Compound	Space group	Theory	Result
NiCu2	P-3m1	CHGNet 0.3.0 (machine-learned potential)	volume 11.4 Å³/atom
GeSi8C	R3m	GGA-PBEsol	elastic Debye temperature 563.5 K
La2TaNb3Ru6	I4mm	r²SCAN	formation energy -0.31 eV/atom
brownmillerite Ba2In2O5	-	GGA-PBEsol	lowest optical phonon at the zone centre (negative if imaginary) 78.24 cm⁻¹